Simulation summary

At the PBE0-1/3 level, SrMg5N2Sb2 in I4/mmm, No. 139 (remark: doubtful: it includes the strain energy of another functional's geometry) shows a ΔE_mix vs. Pm-3m Sr3NSb and Pm-3m Mg3NSb of 81.07 meV atom⁻¹.

According to PET-OMat-S+D3(BJ) (machine-learned potential), Sr5MgN2Sb2 in I4/mmm (remark: doubtful: the cell and its end members may not have kept one structure) has a ΔE_mix vs. Pm-3m Sr3NSb and Pm-3m Mg3NSb of 12.52 meV atom⁻¹.